Calculated properties

Crystal	Case	Functional	Remark	Initial-state ΔBE(In 1s), avg. of the 15 atoms bonded to 5 O vs. avg. of all In [eV]	Initial-state ΔBE(In 1s), avg. of the 21 atoms bonded to 6 O vs. avg. of all In [eV]
a-In-Ga-O (cation ratio In:Ga = 1:1)	36 In atoms, melt-quench model no. 3, without defects	DFT (r2SCAN)	not checked against measurements; a learned potential made the glass	0.13	-0.09